Simulation summary

Within vdW-DF2, Pb4(BO3)2(SO4) (P21/c) is found to have a lattice constant a of 7.076 Å, a lattice constant b of 16.468 Å, a lattice constant c of 9.927 Å and a cell angle β of 110.57 degrees.
NbCo3 (P63mc) was studied in LAK, where its volume equals 13.5 Å³ per atom.
Experiment gives Mg3(BO3)2 (Pnnm) a refractive index of 1.6748 (kotoite, single crystal, at 589 nm, greatest principal value, artificial crystal, prism). Mg3(BO3)2 (Pnnm) was studied in r2SCAN (remark: of the electrons alone, at long wavelengths), where its refractive index equals 1.65 and its birefringence equals 0.0178.
Within revPBE+D3, HfB2O5 (P21/c) is found to have a computed band gap of 4.52 eV.